crystal & system & theory & remark & shortest C-Ta distance from the solute [Å] & net Bader charge of the C solute [e] & carbon solute atomic volume from Voronoi analysis [Å^3] \\
\hline
interstitial C at the coincidence interface of NiAl(110) with bcc Ta(110) & most stable site, 1 solute atom per 0.70 nm² of interface area, commensurate at 2:3 surface cells, rotation 0°, ε(Ta) = 0.1% and 0.1% & r2SCAN & an idealized interface, with no sites tried inside the Ta & 2.07 & -1.81 & 10.8 \\